DFT results

HSE06 ΔSCF run on nitrided SiO2/Si(110), Si atom (bonded to 3 Si at 2.35 to 2.37 Å; 0.0 Å from the defect's centre; 0.6 Å into the Si from the interface) at a Si dangling bond (backed by three Si, a centre of the Pb family) (charge -1; 0.6 Å into the Si from the interface) in a stack (remark: atoms' shifts narrowly missed their lab check; one small model of the interface; the frozen core made Si's shifts 12% too large in test molecules) finished: core-level Si 2p binding-energy shift (relative to the same atom without the defect) = -1.56 eV